Q: What does HISS give for F on O's site in amorphous Ga2O3 (Fermi level at the conduction band minimum, against ½F2 and ½O2) (remark: a learned potential made the glass; not checked against measurements)?
A: The site-to-site variation (standard deviation) of ΔHf for the defect with charge +1 is 0.35 eV.

Task: estimate the DD-PBE0 result for hydrogen interstitial (H_i) in amorphous In-Al oxide with In:Al = 2:1 (EF − E_CBM = 0, Δμ = 0 with respect to ½H2) (remark: a learned potential made the glass; not checked against measurements).
Answer: site-to-site variation (standard deviation) of ΔHf for the defect with charge +1 0.17 eV and intersite standard deviation of the energy of formation at charge -1 (hydride centres only at charge -1) 0.25 eV

Q: What does HISS give for fluorine interstitial (F_i) in amorphous Ga-Zn oxide with Ga:Zn = 5:1 (EF − E_CBM = 0, Δμ = 0 with respect to ½F2) (remark: a learned potential made the glass; not checked against measurements)?
A: The site-to-site variation (standard deviation) of ΔHf for the defect with charge -1 is 0.18 eV.

Q: What does HSE06 (relaxed in HSE06) give for an O vacancy holding one H in amorphous In-Sn oxide (In:Sn = 1:1) (Fermi level at the conduction band minimum, against ½O2 and ½H2) (remark: a learned potential made the glass; not checked against measurements)?
A: The site-to-site variation (standard deviation) of ΔHf for the defect with charge +1 is 0.43 eV.

Q: What does DD-PBE0 give for an O vacancy in amorphous In-Si oxide (In:Si = 5:1) (Fermi level at the conduction band minimum, against ½O2) (remark: a learned potential made the glass; not checked against measurements; some of its traps are shallow in r2SCAN, and may ionise in a larger cell)?
A: The site-to-site variation (standard deviation) of ΔHf for the defect with charge 0 is 0.67 eV.

Q: What does HISS give for oxygen vacancy in 3:1:2 amorphous In-Hf-Zn oxide (In:Hf:Zn cation ratio) (EF − E_CBM = 0, Δμ = 0 with respect to ½O2) (remark: a learned potential made the glass; not checked against measurements; some of its traps are shallow in r2SCAN, and may ionise in a larger cell; at some sites another trap is over 1 eV lower)?
A: The site-to-site variation (standard deviation) of ΔHf for the defect with charge 0 is 0.75 eV.

Q: What does HSE06 (relaxed in HSE06) give for the F_O defect in a-In-Ga-Zn-O with a cation ratio of In:Ga:Zn = 5:1:3 (EF at the conduction band edge, referenced to half the total energies of F2 and O2) (remark: a learned potential made the glass; not checked against measurements; some sites trap no further electrons)?
A: The site-to-site variation (standard deviation) of ΔHf for the defect with charge +1 is 0.37 eV.

Q: What does DFT-HSE06 give for interstitial H in amorphous In-Mg oxide (In:Mg = 5:1) (Fermi level at the conduction band minimum, against ½H2) (remark: a learned potential made the glass; not checked against measurements)?
A: The site-to-site variation (standard deviation) of ΔHf for the defect with charge +1 is 0.21 eV and the intersite standard deviation of the energy of formation at charge -1 (hydride centres only at charge -1) is 0.31 eV.

Q: What does HSE06 (relaxed in HSE06) give for oxygen interstitial (O_i) in amorphous Ga-Zn oxide with Ga:Zn = 1:2 (EF − E_CBM = 0, Δμ = 0 with respect to ½O2) (remark: a learned potential made the glass; not checked against measurements, and a related check on crystals missed)?
A: The site-to-site variation (standard deviation) of ΔHf for the defect with charge 0 is 0.28 eV, the site-to-site variation (standard deviation) of ΔHf for the defect with charge -1 is 0.28 eV and the site-to-site variation (standard deviation) of ΔHf for the defect with charge -2 is 0.26 eV.

Task: estimate the DFT-r2SCAN result for H_O in a-InSbO (In:Sb = 5:1) (EF at the conduction band edge, referenced to half the total energies of O2 and H2) (remark: a learned potential made the glass; not checked against measurements; some of its traps are shallow in r2SCAN, and may ionise in a larger cell).
Answer: site-to-site variation (standard deviation) of ΔHf for the defect with charge -1 0.19 eV

Task: estimate the HISS result for hydrogen interstitial (H_i) in amorphous In-Hf oxide with In:Hf = 5:1 (EF − E_CBM = 0, Δμ = 0 with respect to ½H2) (remark: a learned potential made the glass; not checked against measurements; some of its traps are shallow in r2SCAN, and may ionise in a larger cell).
Answer: site-to-site variation (standard deviation) of ΔHf for the defect with charge -1 0.47 eV